Simulation summary

When a regular Si-Si bond with added Cl near the interface of Si4O5N2 on Si(001) (d_int = 1.0 Å (in Si, from interface #1)) is calculated with HSE06 hybrid DFT (remark: one site in one model; not checked against measurements), the passivation reaction energy referenced to molecular Cl2 (EF at Si mid-gap, negative = exothermic) is -0.54 eV and the ΔE_pass (from HCl, 1/2 H2 released, EF at Si midgap, negative if exothermic) is 0.44 eV.

When a Ge dangling bond (backed by two Si and one Ge) with added Cl near the interface of SiO2 on relaxed Si0.5Ge0.5(001) (0.9 Å into the Si0.5Ge0.5 from interface 1) is calculated with HISS (remark: one site in one model; the site was built around H, so may be tight; a lower structure may be missing; not checked against measurements), the energy of reaction for passivation, with the atomic chemical potential fixed by Cl2 molecules and EF at the centre of the Si0.5Ge0.5 band gap (negative if energy is released) is -2.20 eV and the passivation reaction energy (negative if exothermic) from HCl, releasing 1/2 H2, Fermi level at mid-gap of Si0.5Ge0.5 is -1.18 eV.